DFT results

* SrIrCuZn (R3m), (11-20) surface, 4.3 Å film: mBEEF work function φ 3.80 eV
* hexagonal BaZnGa (P6_3/mmc, hexagonal), (11-20) facet, 10.9 Å thick layer: HSE06 work function φ 2.79 eV
* MgY3Pd2CuAl2 (Amm2), (010) surface, 18.5 Å film: HSE06 work function φ 2.85 eV
* CaMgCu (P4/nmm), (100) surface, 4.2 Å film: PBEsol work function φ 2.76 eV